formula, symmetry, method, result, observed
2H-MoS2, No. 194, rev-vdW-DF2, D_calc 4.95 g/cm3; formation energy with respect to competing phases -291 meV atom⁻¹, density = 5.06 g/cm³ (molybdenite)
Cr2OsO6, No. 136, r²SCAN, K_0 242 GPa, -
CdHf2O5, No. 9, r²SCAN, K_0 170 GPa, -
spinel MgFe2O4, -, r2SCAN+U, formation energy from the elements -2.07 eV atom⁻¹, formation enthalpy = -341.4 kcal/mol (298 K)